- Sr3Au4Al2 (C2/m): r²SCAN formation enthalpy -0.73 eV atom⁻¹
- zinc phosphorus triselenide (Zn2P2Se6) (C2/m): r2SCAN+rVV10 formation enthalpy -0.38 eV atom⁻¹
- intermetallic La2Pd15Ag2 (R-3m): r²SCAN formation enthalpy -0.38 eV atom⁻¹
- intermetallic Y2PdAu (P4/mmm): r²SCAN formation enthalpy -0.90 eV atom⁻¹
- intermetallic YZn6Ga6 (Immm): r²SCAN formation enthalpy -0.12 eV atom⁻¹
- intermetallic ZrNiIn (Pmma): r²SCAN formation enthalpy -0.50 eV atom⁻¹
- Sc6MgMn2 (Immm): r²SCAN formation enthalpy 0.02 eV atom⁻¹
- Na2CaMgF6 (sodium calcium magnesium fluoride) (P21/c): r²SCAN formation enthalpy -3.58 eV atom⁻¹
- Co2RhSe6 (cobalt rhodium selenide) (C2/m): r²SCAN formation enthalpy -0.38 eV atom⁻¹
- C32H22Cl2N2O4Pd (P-1): r2SCAN+rVV10 formation enthalpy -0.16 eV atom⁻¹
- Sc2FeB6 (scandium iron boride) (Pbam): r²SCAN formation enthalpy -0.76 eV atom⁻¹
- Ba2ZnSc(BO3)3 (P-1): r²SCAN formation enthalpy -2.94 eV atom⁻¹
- intermetallic La2Pd5Cu2In (P4/mbm): r²SCAN formation enthalpy -0.67 eV atom⁻¹
- Rb2CeUO6 (Fm-3m): r²SCAN formation enthalpy -3.07 eV atom⁻¹
- Sr2CrZrO6 (strontium chromium zirconium oxide) (I4/m): r2SCAN+U formation enthalpy -3.15 eV atom⁻¹
- Pd5Sb (palladium antimonide) (C2/m): r²SCAN formation enthalpy -0.30 eV atom⁻¹
- MgCrP2O7 (P-1): r2SCAN+U formation enthalpy -2.61 eV atom⁻¹
- Zr3FeIr2ZnAl2 (Amm2): r²SCAN formation enthalpy -0.67 eV atom⁻¹
- Ca3NiAl3Ge2 (calcium nickel aluminum germanide) (P-62m): r²SCAN formation enthalpy -0.57 eV atom⁻¹
- intermetallic Ca2PtGa (P21/m): r²SCAN formation enthalpy -0.80 eV atom⁻¹
- Hg2MnTi2S6 (mercury manganese titanium sulfide) (C2/m): r2SCAN+rVV10 formation enthalpy -0.99 eV atom⁻¹
- SrLaN4 (strontium lanthanum nitride) (C2): r²SCAN formation enthalpy -0.83 eV atom⁻¹
- rubidium triborate (RbB3O5) (P212121): r²SCAN formation enthalpy -2.58 eV atom⁻¹
- IrH2F6 (P21/c): r2SCAN+rVV10 formation enthalpy -1.60 eV atom⁻¹